formula & symmetry & method & mean electron effective mass [m_e] \\
\hline
LiAlSi2O6·H2O & P1 & r2SCAN & 0.53 \\